Q: What does r²SCAN with HSE06 band edges give for Y deposited on amorphous HfO$_2$ (remark: a learned potential made the glass; doubtful)?
A: The hole barrier is 4.562 eV.

Task: estimate the r²SCAN+rVV10 result for the monoclinic Cu$_2$SnS$_3$ (010)/cubic PbSe (110) interface.
Answer: work of separation 0.60 J/m², shortest distance across 2.58 Å and interface dipole 0.58 eV

Q: What does r²SCAN+rVV10 give for the pyrochlore Bi$_2$Ir$_2$O$_7$ (100)/SiO$_2$ (100) [I$\bar{4}$2d] interface?
A: The shortest distance across is 1.59 Å and the interface dipole is -1.23 eV.

Q: What does r²SCAN+rVV10 with dielectric-dependent hybrid r²SCAN band edges give for a tetragonal CuGaSe$_2$ (110)/cubic AlP (110) heterostructure (remark: this method missed its lab check)?
A: The conduction offset (film less substrate) is -0.39 eV.

Task: estimate the r²SCAN with HSE06 band edges result for TaPt3 on Ge(111) (remark: this method failed its lab check).
Answer: electron barrier 0.71 eV and hole barrier -0.06 eV

Task: estimate the r2SCAN result for Ti$_3$Si deposited on amorphous HfSiO$_4$ (remark: a learned potential made the glass; this method failed a lab check: effective work function on HfO₂).
Answer: effective work function 4.001 eV

Task: estimate the r²SCAN+rVV10 result for the orthorhombic SrN$_6$ (001)/high-temperature BaGeO$_3$ (001) interface.
Answer: work of separation 0.57 J/m², shortest distance across 2.47 Å and interface dipole 2.28 eV

Q: What does r²SCAN+rVV10 with dielectric-dependent hybrid r²SCAN band edges give for a chalcopyrite CuInTe$_2$ (110)/tetragonal InGaSb$_2$ (112) [zincblende (110)] heterostructure, fit 2 (remark: not checked against measurements)?
A: The valence offset (film less substrate) is -0.33 eV and the conduction offset (film less substrate) is 0.39 eV.

Task: estimate the r²SCAN+rVV10 result for the rutile-type IrO$_2$ (110)/tetragonal HgCdTe$_2$ (001) [zincblende (100)] interface (remark: this method failed a lab check: work of separation).
Answer: work of separation 1.27 J/m²

Q: What does r²SCAN with HSE06 band edges give for MnSi/AlSb (110) (remark: this method failed a lab check: a barrier's change between two contacts on one III–V crystal; this method failed a lab check: a barrier's change between two nitrides or other such compounds on Si or Ge)?
A: The electron barrier is 0.89 eV and the hole barrier is 0.68 eV.

Q: What does r²SCAN+rVV10 give for a film of Al$_3$Sc (111) on rutile-structured SnO$_2$ (110) (remark: this method failed its lab check)?
A: The work of separation is 1.96 J/m², the work of adhesion (at most twice the metal's surface energy) is 1.96 J/m² and the contact angle is 72 degrees.

Task: estimate the r²SCAN with HSE06 band edges result for Er$_5$Ga$_3$/6H-SiC (000$\bar{1}$) (remark: this method failed its lab check; 4f levels left out).
Answer: electron barrier 1.54 eV and hole barrier 1.37 eV

Task: estimate the r²SCAN+rVV10 result for the δ-TaNi$_3$ (001)/wurtzite-kesterite Ag$_2$ZnSiS$_4$ (010) interface.
Answer: shortest distance across 2.18 Å and interface dipole 0.08 eV

Q: What does r²SCAN+rVV10 give for I-4 BPO4(100) on P-4m2 Si3Ge(112) [diamond structure (110)]?
A: The work of separation is 0.62 J/m², the shortest distance across is 1.74 Å and the interface dipole is 0.54 eV.

Q: What does r²SCAN with HSE06 band edges give for TiRu on InGaAs2(001) (remark: this method failed its lab check)?
A: The electron barrier is -0.23 eV and the hole barrier is 0.75 eV.

Task: estimate the r2SCAN result for ZrIr$_3$/In$_2$AsP (110).
Answer: interface energy 0.60 J/m²

Task: estimate the r²SCAN+rVV10 result for Pnnm PtGe2(010) on Pnma SnS(100).
Answer: shortest distance across 2.37 Å and interface dipole 0.69 eV

Task: estimate the r²SCAN+rVV10 result for the B3 AlSb (110)/chalcopyrite-type ZnSnSb$_2$ (110) interface.
Answer: work of separation 1.39 J/m², shortest distance across 2.62 Å and interface dipole -0.02 eV

Task: estimate the r2SCAN result for V$_5$Si$_3$/AlGaAs$_2$ (110).
Answer: interface energy 1.54 J/m²

Task: estimate the r²SCAN+rVV10 result for the hexagonal Ti (0001)/rhombohedral IrF$_3$ (0001) interface.
Answer: shortest distance across 1.85 Å and interface dipole -1.56 eV

Q: What does HSE06+SOC give for Hg$_{0.1875}$Zn$_{0.5}$Mg$_{0.3125}$S$_{0.25}$Te$_{0.75}$/ZnTe, pseudomorphic on ZnTe(001)?
A: The electron barrier from the first layer into the second is 0.680 eV, the hole barrier from the first layer into the second is -0.253 eV, the calculated first layer's gap is 1.561 eV and the calculated second layer's gap is 1.989 eV.

Task: estimate the r2SCAN result for HfSi2 on 4H-SiC(000-1).
Answer: interface energy 1.69 J/m²

Task: estimate the r²SCAN+rVV10 result for the cubic CdSe (100)/orthorhombic RuAs$_2$ (101) interface.
Answer: work of separation 1.24 J/m², shortest distance across 2.39 Å and interface dipole 1.08 eV

Q: What does r²SCAN+rVV10 give for the tetragonal SnO$_2$ (100)/orthorhombic Cs$_2$P$_3$ (001) interface?
A: The work of separation is 0.57 J/m², the shortest distance across is 2.90 Å and the interface dipole is 4.58 eV.

Q: What does r²SCAN+rVV10 give for the cubic V$_3$Sb (110)/B3 AlSb (110) interface (remark: this method failed a lab check: work of separation)?
A: The work of separation is 3.50 J/m².

Q: What does r²SCAN+rVV10 give for Fm-3m SrSe(100) on P63/mmc MoSe2(0001)?
A: The work of separation is 0.35 J/m², the shortest distance across is 3.44 Å and the interface dipole is -0.19 eV.

Task: estimate the r²SCAN+rVV10 result for the monoclinic BaTi$_2$O$_5$ (10$\bar{1}$)/cubic Ge (110) interface.
Answer: work of separation 0.97 J/m², shortest distance across 1.87 Å and interface dipole -0.39 eV

Q: What does r²SCAN+rVV10 with HSE06 band edges give for orthorhombic Pd$_2$B (110)/trigonal SrMg$_2$N$_2$ (0001) (remark: this method failed a lab check: a barrier's change between two metals on one substrate)?
A: The electron barrier is 2.21 eV and the hole barrier is 0.73 eV.

Task: estimate the r²SCAN+rVV10 with HSE06 band edges result for a hexagonal InN (11$\bar{2}$0)/orthorhombic Mg$_2$SiO$_4$ (101) heterostructure.
Answer: valence offset (film less substrate) 2.02 eV and conduction offset (film less substrate) -4.07 eV

Task: estimate the r²SCAN+rVV10 result for the fcc Ni (110)/α-Li$_3$N (10$\bar{1}$0) interface.
Answer: shortest distance across 2.11 Å and interface dipole 2.79 eV

Q: What does r²SCAN+rVV10 with HSE06 band edges give for A15 Nb$_3$Te (111)/rhombohedral KLaS$_2$ (0001) (remark: this method failed a lab check: a barrier's change between two metals on one substrate)?
A: The electron barrier is -0.04 eV and the hole barrier is 3.48 eV.

Q: What does r²SCAN+rVV10 give for a film of Ag (111) on TiO$_2$ (100) (rutile type)?
A: The spacing is 2.41 Å.